DFT results

SevenNet-l3i5 (machine-learned potential) predicts that OsBaF6 in R-3m has an elastic stiffness c44 of 13.45 GPa, a Poisson's ratio (Voigt–Reuss–Hill average) of 0.354, a speed of sound (longitudinal, polycrystalline) of 3.340 km s⁻¹, a transverse wave speed cT in a polycrystalline solid of 1.590 km s⁻¹ and a Debye temperature derived from elastic moduli of 212.7 K.

PET-OMat-S (machine-learned potential) predicts that Ni8AgAl3 in P-6m2 has an elastic stiffness c44 of 16.81 GPa, a Poisson's ratio (Voigt–Reuss–Hill average) of 0.383, a speed of sound (longitudinal, polycrystalline) of 5.381 km s⁻¹, a transverse wave speed cT in a polycrystalline solid of 2.342 km s⁻¹ and a Debye temperature derived from elastic moduli of 343.6 K.

MACE-MPA-0 (machine-learned potential) predicts that HfScAl in P63/mmc has an elastic stiffness c44 of 64.26 GPa, a Poisson's ratio (Voigt–Reuss–Hill average) of 0.239, a speed of sound (longitudinal, polycrystalline) of 4.788 km s⁻¹, a transverse wave speed cT in a polycrystalline solid of 2.804 km s⁻¹ and a Debye temperature derived from elastic moduli of 338.9 K.

PBEsol gives Zr3C in P6322 an elastic stiffness c44 of 47.02 GPa, a Poisson's ratio (Voigt–Reuss–Hill average) of 0.316, a speed of sound (longitudinal, polycrystalline) of 5.625 km s⁻¹, a transverse wave speed cT in a polycrystalline solid of 2.916 km s⁻¹ and a Debye temperature derived from elastic moduli of 367.4 K.

SevenNet-0 (machine-learned potential) gives Hg3Pt2Y3 in P-62m an elastic stiffness c44 of 23.24 GPa, a Poisson's ratio (Voigt–Reuss–Hill average) of 0.379, a speed of sound (longitudinal, polycrystalline) of 3.077 km s⁻¹, a transverse wave speed cT in a polycrystalline solid of 1.360 km s⁻¹ and a Debye temperature derived from elastic moduli of 159.5 K.

PET-OMat-S (machine-learned potential) gives Ir3MoSc4 in I4/mmm an elastic stiffness c44 of 58.50 GPa, a Poisson's ratio (Voigt–Reuss–Hill average) of 0.333, a speed of sound (longitudinal, polycrystalline) of 4.581 km s⁻¹, a transverse wave speed cT in a polycrystalline solid of 2.290 km s⁻¹ and a Debye temperature derived from elastic moduli of 296.6 K.

PBEsol gives LiBrF6 in R-3m an elastic stiffness c44 of 3.30 GPa.

EAM (force field) gives Cu3AuMg2 in R-3m (remark: doubtful: it relaxed to a cell whose proportions differ from the given one's by over 8%) an elastic stiffness c44 of 33.15 GPa, a Poisson's ratio (Voigt–Reuss–Hill average) of 0.356, a speed of sound (longitudinal, polycrystalline) of 4.403 km s⁻¹, a transverse wave speed cT in a polycrystalline solid of 2.082 km s⁻¹ and a Debye temperature derived from elastic moduli of 276.2 K.

PET-OMat-S (machine-learned potential) predicts that MnLaSiN in P4/nmm has an elastic stiffness c44 of 71.52 GPa, a Poisson's ratio (Voigt–Reuss–Hill average) of 0.288, a speed of sound (longitudinal, polycrystalline) of 5.988 km s⁻¹, a transverse wave speed cT in a polycrystalline solid of 3.268 km s⁻¹ and a Debye temperature derived from elastic moduli of 433.1 K.

SevenNet-l3i5 (machine-learned potential) predicts that WTi5ZrN7 in R3m has an elastic stiffness c44 of 86.19 GPa, a Poisson's ratio (Voigt–Reuss–Hill average) of 0.357, a speed of sound (longitudinal, polycrystalline) of 7.269 km s⁻¹, a transverse wave speed cT in a polycrystalline solid of 3.431 km s⁻¹ and a Debye temperature derived from elastic moduli of 532.2 K.

PET-OMAD-S (machine-learned potential) predicts that Mo2CdC in R3m has an elastic stiffness c44 of 72.21 GPa, a Poisson's ratio (Voigt–Reuss–Hill average) of 0.288, a speed of sound (longitudinal, polycrystalline) of 5.261 km s⁻¹, a transverse wave speed cT in a polycrystalline solid of 2.872 km s⁻¹ and a Debye temperature derived from elastic moduli of 393.9 K.

PET-OMat-S (machine-learned potential) gives ordered NiCd0.5Zn0.5Se2 in I-42m an elastic stiffness c44 of 16.23 GPa, a Poisson's ratio (Voigt–Reuss–Hill average) of 0.406, a speed of sound (longitudinal, polycrystalline) of 3.692 km s⁻¹, a transverse wave speed cT in a polycrystalline solid of 1.469 km s⁻¹ and a Debye temperature derived from elastic moduli of 175.6 K.

PET-OMat-S (machine-learned potential) gives Zn4Cd2S5Se in P3m1 an elastic stiffness c44 of 21.39 GPa, a Poisson's ratio (Voigt–Reuss–Hill average) of 0.316, a speed of sound (longitudinal, polycrystalline) of 4.561 km s⁻¹, a transverse wave speed cT in a polycrystalline solid of 2.364 km s⁻¹ and a Debye temperature derived from elastic moduli of 278.5 K.

SevenNet-0+D3(BJ) (machine-learned potential) gives Ag2KPCl6 in R3 (remark: doubtful: it relaxed to a cell whose proportions differ from the given one's by over 8%) an elastic stiffness c44 of 0.71 GPa and a Poisson's ratio (Voigt–Reuss–Hill average) of 0.410.

EAM (force field) predicts that Ni4Ti3 in I4/mmm (remark: doubtful: it relaxed to a cell whose proportions differ from the given one's by over 8%) has an elastic stiffness c44 of 83.32 GPa and a Poisson's ratio (Voigt–Reuss–Hill average) of 0.353.

PET-OMat-S (machine-learned potential) gives TaCu3Se4 in I-42m an elastic stiffness c44 of 20.76 GPa, a Poisson's ratio (Voigt–Reuss–Hill average) of 0.380, a speed of sound (longitudinal, polycrystalline) of 3.693 km s⁻¹, a transverse wave speed cT in a polycrystalline solid of 1.623 km s⁻¹ and a Debye temperature derived from elastic moduli of 193.8 K.

PET-OMat-S+D3(BJ) (machine-learned potential) gives Be2Cd5S6Se in R3m an elastic stiffness c44 of 16.75 GPa, a Poisson's ratio (Voigt–Reuss–Hill average) of 0.363, a speed of sound (longitudinal, polycrystalline) of 4.375 km s⁻¹, a transverse wave speed cT in a polycrystalline solid of 2.030 km s⁻¹ and a Debye temperature derived from elastic moduli of 242.1 K.

r2SCAN gives PbPdTi in F-43m an elastic stiffness c44 of 48.05 GPa, a Poisson's ratio (Voigt–Reuss–Hill average) of 0.346, a speed of sound (longitudinal, polycrystalline) of 4.226 km s⁻¹, a transverse wave speed cT in a polycrystalline solid of 2.050 km s⁻¹ and a Debye temperature derived from elastic moduli of 250.2 K.

PET-OMat-S (machine-learned potential) predicts that Ni4BGe in P4/mmm (at the lattice parameters of Ni4BSi) has an elastic stiffness c44 of 27.05 GPa, a Poisson's ratio (Voigt–Reuss–Hill average) of 0.401, a speed of sound (longitudinal, polycrystalline) of 6.005 km s⁻¹, a transverse wave speed cT in a polycrystalline solid of 2.445 km s⁻¹ and a Debye temperature derived from elastic moduli of 371.4 K.

r2SCAN predicts that In2O in P-3m1 has an elastic stiffness c44 of -7.48 GPa.

PET-MAD-S 1.6 (machine-learned potential) gives Mg6ScY in P4/mmm an elastic stiffness c44 of 39.67 GPa, a Poisson's ratio (Voigt–Reuss–Hill average) of 0.310, a speed of sound (longitudinal, polycrystalline) of 5.215 km s⁻¹, a transverse wave speed cT in a polycrystalline solid of 2.735 km s⁻¹ and a Debye temperature derived from elastic moduli of 314.1 K.

SevenNet-l3i5 (machine-learned potential) predicts that CuCoTi6 in I4/mmm has an elastic stiffness c44 of 30.56 GPa, a Poisson's ratio (Voigt–Reuss–Hill average) of 0.401, a speed of sound (longitudinal, polycrystalline) of 5.234 km s⁻¹, a transverse wave speed cT in a polycrystalline solid of 2.131 km s⁻¹ and a Debye temperature derived from elastic moduli of 287.9 K.

MACE-MPA-0+D3(BJ) (machine-learned potential) gives Hf3PtS7Se in P3m1 an elastic stiffness c44 of 8.66 GPa and a Poisson's ratio (Voigt–Reuss–Hill average) of 0.254.

Stillinger-Weber (force field) gives ordered Cd0.2Hg0.4Zn0.4S in R3m an elastic stiffness c44 of 26.48 GPa, a Poisson's ratio (Voigt–Reuss–Hill average) of 0.328, a speed of sound (longitudinal, polycrystalline) of 4.575 km s⁻¹, a transverse wave speed cT in a polycrystalline solid of 2.315 km s⁻¹ and a Debye temperature derived from elastic moduli of 272.5 K.

PET-OMat-S (machine-learned potential) predicts that Zn2Co3Si in P-3m1 has an elastic stiffness c44 of 78.69 GPa, a Poisson's ratio (Voigt–Reuss–Hill average) of 0.300, a speed of sound (longitudinal, polycrystalline) of 6.050 km s⁻¹, a transverse wave speed cT in a polycrystalline solid of 3.235 km s⁻¹ and a Debye temperature derived from elastic moduli of 478.6 K.

MACE-MPA-0 (machine-learned potential) gives IrTl2Br5 in P4/mmm an elastic stiffness c44 of 2.22 GPa, a Poisson's ratio (Voigt–Reuss–Hill average) of 0.320, a speed of sound (longitudinal, polycrystalline) of 1.782 km s⁻¹, a transverse wave speed cT in a polycrystalline solid of 0.916 km s⁻¹ and a Debye temperature derived from elastic moduli of 93.13 K.

PET-OMAD-S (machine-learned potential) predicts that In2Ga4AlAs7 in R3m has an elastic stiffness c44 of 27.11 GPa, a Poisson's ratio (Voigt–Reuss–Hill average) of 0.280, an empirical-model Hv of 4.696 GPa, a speed of sound (longitudinal, polycrystalline) of 4.439 km s⁻¹, a transverse wave speed cT in a polycrystalline solid of 2.453 km s⁻¹ and a Debye temperature derived from elastic moduli of 280.8 K.

MACE-MPA-0 (machine-learned potential) gives W2CrTa3C3 in P3m1 (at the lattice parameters of Ta3NbW2C3) an elastic stiffness c44 of 56.29 GPa, a Poisson's ratio (Voigt–Reuss–Hill average) of 0.311, a speed of sound (longitudinal, polycrystalline) of 4.832 km s⁻¹, a transverse wave speed cT in a polycrystalline solid of 2.532 km s⁻¹ and a Debye temperature derived from elastic moduli of 355.0 K.

MACE-MPA-0 (machine-learned potential) predicts that K2MoF6 in P-3m1 has an elastic stiffness c44 of 3.18 GPa, a Poisson's ratio (Voigt–Reuss–Hill average) of 0.301, a speed of sound (longitudinal, polycrystalline) of 2.749 km s⁻¹, a transverse wave speed cT in a polycrystalline solid of 1.466 km s⁻¹ and a Debye temperature derived from elastic moduli of 190.5 K.

PET-MAD-S 1.6 (machine-learned potential) predicts that LaAgBiF in P4/nmm has an elastic stiffness c44 of 35.90 GPa, a Poisson's ratio (Voigt–Reuss–Hill average) of 0.324, a speed of sound (longitudinal, polycrystalline) of 3.461 km s⁻¹, a transverse wave speed cT in a polycrystalline solid of 1.768 km s⁻¹ and a Debye temperature derived from elastic moduli of 209.9 K.

HSE06 gives Sn2Rh3Ca in P6/mmm an elastic stiffness c44 of 76.80 GPa, a Poisson's ratio (Voigt–Reuss–Hill average) of 0.274, a speed of sound (longitudinal, polycrystalline) of 5.104 km s⁻¹, a transverse wave speed cT in a polycrystalline solid of 2.847 km s⁻¹ and a Debye temperature derived from elastic moduli of 349.6 K.

MACE-MPA-0 (machine-learned potential) gives BiOsCa2O6 in R-3 an elastic stiffness c44 of 45.68 GPa, a Poisson's ratio (Voigt–Reuss–Hill average) of 0.325, a speed of sound (longitudinal, polycrystalline) of 5.123 km s⁻¹, a transverse wave speed cT in a polycrystalline solid of 2.610 km s⁻¹ and a Debye temperature derived from elastic moduli of 361.5 K.